Calculated properties

compound	case	functional	remark	result
α-cristobalite SiO$_{2}$(101) with a single-silanol density of 4.9 nm⁻²	reaction O-Sn(NMe2)3* + H2 → O-SnH(NMe2)2* + HNMe2 (co-reactant's ligand exchange; following O-H* + Sn(NMe2)4 → O-Sn(NMe2)3* + HNMe2; the grafted Sn is bonded to one O of the surface), A$_{cell}$ = 1.63 nm²	r²SCAN+rVV10	-	slab HOMO energy vs. vacuum after reaction (any gas-phase product removed) -5.69 eV; post-reaction slab LUMO (vs. vacuum, any volatile product removed) -1.32 eV; change in outward dipole moment per cell from the pre-reaction to the post-reaction surface (any gaseous product removed) -0.02 e Å
NH$_{2}$/H-terminated AlN(10-10) (one NH$_{2}$ per surface Al, one H per surface N)	reaction N-AlCl2* + NH2 → N-AlCl(NH2)* + Cl (ligand's substitution by a radical; following N-H* + AlCl3 → N-AlCl2* + HCl; the grafted Al is bonded to one N and two NH2 of the surface), A$_{cell}$ = 0.93 nm²	r²SCAN+rVV10	-	slab HOMO energy vs. vacuum after reaction (any gas-phase product removed) -5.70 eV; post-reaction slab LUMO (vs. vacuum, any volatile product removed) -1.65 eV; change in outward dipole moment per cell from the pre-reaction to the post-reaction surface (any gaseous product removed) 0.26 e Å
β-Si$_{3}$N$_{4}$(0001) with respective NH$_{2}$ and NH surface densities of 6.0 and 6.0 nm⁻²	reaction N-Zr(NMe2)3* + N2H4 → N-Zr(NMe2)2(NHNH2)* + HNMe2 (co-reactant's ligand exchange; following N-H* + Zr(NMe2)4 → N-Zr(NMe2)3* + HNMe2; the grafted Zr is bonded to one NH and one NH2 of the surface), A$_{cell}$ = 1.50 nm²	r²SCAN+rVV10	-	slab HOMO energy vs. vacuum after reaction (any gas-phase product removed) -4.21 eV; post-reaction slab LUMO (vs. vacuum, any volatile product removed) -0.95 eV; change in outward dipole moment per cell from the pre-reaction to the post-reaction surface (any gaseous product removed) 0.18 e Å
slab of Si(111) whose top-layer atoms are each capped with one H	etch step (*Si)3Si(CH3) + HCl(g) → (*Si)2SiCl(CH3) + *SiH (HCl breaking the Si-Si back bond), A$_{cell}$ = 1.15 nm²	r²SCAN+rVV10	its k-points omit Γ, so the gap may be too wide	slab HOMO energy vs. vacuum before the reaction step -4.89 eV; lowest unoccupied level of the slab relative to the vacuum level before reaction -3.47 eV
(100) surface of Si$_{0.5}$Ge$_{0.5}$ in the 2×1 reconstruction with one H at each end of every dimer	etch step (*Ge)SiH3 + *Ge-H → *Ge + *Ge + SiH4(g) (SiH4 leaving, with a neighbour's H; once the site has reacted with 2 H2), at the Si atom initially coordinated to three H at 1.48, 1.48 and 1.49 Å and one Ge at 2.39 Å, breaking the 2.39 Å bond, 1.22 nm² supercell	r²SCAN+rVV10	its k-points omit Γ, so the gap may be too wide; one random arrangement of the alloy	slab HOMO energy vs. vacuum before the reaction step -5.09 eV; lowest unoccupied level of the slab relative to the vacuum level before reaction -3.33 eV
hydroxylated α-Al$_{2}$O$_{3}$(0001) with 15.3 bridging OH per nm²	reaction O-H* + O-Ta(NMe2)4* → (O)2Ta(NMe2)3* + HNMe2 (later ligand exchange; following O-H* + Ta(NMe2)5 → O-Ta(NMe2)4* + HNMe2; the grafted Ta is bonded to one O of the surface), A$_{cell}$ = 1.37 nm²	r²SCAN+rVV10	-	slab HOMO energy vs. vacuum after reaction (any gas-phase product removed) -4.64 eV; post-reaction slab LUMO (vs. vacuum, any volatile product removed) -1.23 eV; change in outward dipole moment per cell from the pre-reaction to the post-reaction surface (any gaseous product removed) -0.11 e Å